Within r²SCAN, chalcopyrite InAlAs₂ is found to have a bandgap at T = 300 K calculated with r²SCAN+rVV10 of 1.18 eV.

Within r²SCAN, Cd8Te7Se in F-43m is found to have a bandgap at T = 300 K calculated with r²SCAN+rVV10 of 0.87 eV.

Within r²SCAN, ZnSnSbP in Cc is found to have a bandgap at T = 300 K calculated with r²SCAN+rVV10 of 0.49 eV.